Computed values

According to DFT (r2SCAN), Gd<sub>2</sub>H<sub>4</sub>S (space group No. 166) has a gap slope with pressure of -5.9 meV/GPa, a calculated gap slope with log volume of 0.52 eV, a calculated least direct gap slope with log volume of 0.29 eV, a log moment slope with log volume of 0.01 and a hydrostatic bulk modulus of 87.5 GPa. According to r2SCAN+rVV10, C<sub>7</sub>H<sub>8</sub>MnO<sub>7</sub> (space group No. 154) has a gap slope with pressure of -122 meV/GPa, a calculated gap slope with log volume of 3.75 eV, a calculated least direct gap slope with log volume of 3.71 eV, a log moment slope with log volume of 0.07 and a hydrostatic bulk modulus of 30.7 GPa. At the r2SCAN+rVV10 level, TeSe<sub>2</sub>O<sub>6</sub> (space group No. 146) shows a gap slope with pressure of -84.8 meV/GPa, a calculated gap slope with log volume of 2.28 eV, a calculated least direct gap slope with log volume of 2.30 eV and a hydrostatic bulk modulus of 26.9 GPa. At the r2SCAN+rVV10 level, InGeS<sub>3</sub> (space group No. 12) shows a gap slope with pressure of 10.7 meV/GPa, a calculated gap slope with log volume of -0.31 eV, a calculated least direct gap slope with log volume of 0.24 eV and a hydrostatic bulk modulus of 29.0 GPa. According to DFT (r2SCAN), Mg2CdO3 (space group Cc) has a gap slope with pressure of 21.8 meV/GPa, a calculated gap slope with log volume of -2.57 eV, a calculated least direct gap slope with log volume of -2.74 eV and a hydrostatic bulk modulus of 118 GPa. At the r2SCAN+rVV10 level, SrAgSb (space group No. 194) shows a gap slope with pressure of -34.9 meV/GPa, a calculated gap slope with log volume of 1.59 eV and a hydrostatic bulk modulus of 45.4 GPa. According to DFT (r2SCAN), SrAsF<sub>5</sub> (space group No. 57) has a gap slope with pressure of 20.1 meV/GPa, a calculated gap slope with log volume of -0.82 eV, a calculated least direct gap slope with log volume of -0.55 eV and a hydrostatic bulk modulus of 40.8 GPa. According to r2SCAN+U+rVV10, CoC4O4·4H2O (space group C2/c) has a gap slope with pressure of -132 meV/GPa, a calculated gap slope with log volume of 3.15 eV, a calculated least direct gap slope with log volume of 3.15 eV, a log moment slope with log volume of -0.01 and a hydrostatic bulk modulus of 23.8 GPa.